[r2SCAN meta-GGA] AlHfZrNbO8 (I-4) (remark: doubtful: the cell and its end members may not have kept one structure): excess enthalpy over a mechanical mixture of I-4 AlZr2NbO8 and I-4 AlHf2NbO8 = 0.888 meV/atom